DFT results

## Na2PbSnCl6 (space group R3)
r2SCAN results
remark: without LO-TO splitting
ω_max(Γ): 232 cm⁻¹

## ZrWSn2S8 (space group C2/m)
r2SCAN+D3(BJ)-ATM+SOC results
ΔE_f: -0.84 eV atom⁻¹

## ScRhZnAu (space group No. 47)
r2SCAN results
D_calc: 10.70 g cm⁻³
average nearest-neighbor distance: 2.728 angstrom
lattice parameter along the a axis: 3.742 angstrom
b-axis lattice constant: 3.971 angstrom
c lattice constant: 4.285 angstrom
⟨d⟩ from the Zn site to its 12 NNs: 2.831 angstrom

## CuAt (space group No. 216)
HSEsol results
cell volume per atom: 29.4 Å³ per atom

## SbScSe2Te (space group Cm)
rVV10 results
minimum optical phonon frequency ω_min at the Γ point (imaginary modes negative): 43.26 cm⁻¹

## SrCaIr2Fe2Sn4 (space group No. 21)
MS-B86bl results
remark: not the ground state
density of electronic states g(E) within roughly 0.2 eV on either side of the Fermi level: 0.622 states/eV per atom
near-E_F spin polarization: -10.12 %
maximum local spin moment: 2.672 μ_B

## La2MgO2 (space group No. 139)
LDA results
cell volume per atom: 22.7 Å³ per atom

## ZnBeSi2As4 (space group No. 82)
PBEsol results
ΔE_f: -0.18 eV atom⁻¹

## MgCuPd2 (space group No. 123)
HSE06 results
K_0: 123 GPa

## Sr2Rh3Zn (space group No. 166)
HSE06 results
calculated energy gap: 0.00 eV

## TlAlNAs (space group No. 160)
PET-OMat-S (machine-learned potential) results
Hill-averaged shear modulus G_H: 15.43 GPa
polycrystalline Young's modulus (Hill): 42.71 GPa
single-crystal elastic constant C11: 96.97 GPa
single-crystal elastic constant C12: 58.24 GPa
single-crystal elastic constant C13: 35.39 GPa
single-crystal elastic constant C33: 100.7 GPa

## HfPdSi (space group No. 62)
sX-LDA results
calculated energy gap: 0.00 eV